Q: What does r2SCAN give for cubic Tb₄RhIn (space group No. 216)?
A: The Re ε_r at 633 nm wavelength is 4.3 and the absorptive part ε_2 of the complex permittivity for 633 nm light is 15.